DFT results

formula	symmetry	method	computed width of the largest electronic gap close to EF [eV]	computed highest occupied to lowest unoccupied eigenvalue gap [eV]
Ag2ZnSnS4	I-42m	DD-RSH-CAM	1.770	1.770